First-principles data

According to HSE, Zr3Ru3Ir3AlIn2 (space group Imm2) has an alloy formation enthalpy from the F-43m parent compounds ZrRuIrAl and ZrRuIrIn of 2.635 meV atom⁻¹.